Computed values

Formula; Space group; System; Theory; Result
Ti4CO; I41md; (110) surface, 7.4 Å film; HISS; calculated band gap 0.00 eV
Al3IrNb2; -; slab cut parallel to the (10-10) plane, about 9 Å thick (on the ordered crystal's own axes); r2SCAN meta-GGA; density of states within about 0.2 eV of the Fermi level 0.462 states/eV per atom
Ti8C4N; R-3m, #166; substitutional molybdenum on the titanium site (Mo_{Ti}) (4-fold site), 1 in 16; HSE06 hybrid DFT; density of states within about 0.4 eV of the Fermi level 0.350 states/eV per atom
ZrHf2N; Pnna, #52; (1 1 0) facet, 9.4 Å film; HSE06 hybrid DFT; density of states within about 0.2 eV of the Fermi level 0.554 states/eV per atom